r2SCAN meta-GGA gives an In atom (bonded to 5 O; to 6 O without the defect; 2.31 Å from the defect) at an O vacancy (charge +2; the missing O was bonded to 2 In and 2 Ga; nearest metals Ga at 2.3 Å, In at 2.3 Å, Ga at 2.6 Å, In at 2.6 Å and In at 3.4 Å) in a-InGaZnO (In:Ga:Zn = 4:2:3) (remark: not checked against measurements; a learned potential made the glass; without the cell's charged background, about 0.2 eV higher per unit of positive charge; with the core hole its sign may differ) an initial-state In 1s binding-energy shift (relative to its element's mean in the defect-free film) of -0.01 eV and an initial-state In 1s binding-energy shift (relative to the same atom without the defect) of 0.20 eV.
BEEF-vdW on rescaled rev-vdW-DF2 geometries predicts that I in place of one Al atom in the top plane of the Al-terminated Al3Ta(110) surface (I relaxes off the site) (remark: the same calculation in rev-vdW-DF2 missed its lab check on pure metals) has a substitution energy (I taken from gaseous HI minus ½ H2, Al returned to solid Al) of -0.32 eV and a segregation energy (from the like site 5.3 Å deep, negative if this site is favored) of -4.64 eV.